Calculated properties

formation of CHOH* and O* from HCOOH* on the Ru(10-15) slab with Cp preadsorbed at a surface density of 1.8 nm⁻², 1.69 nm² cell by harmonic transition-state theory on RPBE//rev-vdW-DF2 => log10 k_fwd (s⁻¹) at 200 °C 3.1, log10 k_fwd (s⁻¹) at 300 °C 4.8, log10 k_fwd (s⁻¹) at 400 °C 6.0, lg(k_rev/s⁻¹) at 300 °C, site-normalised, unit coverages -2.2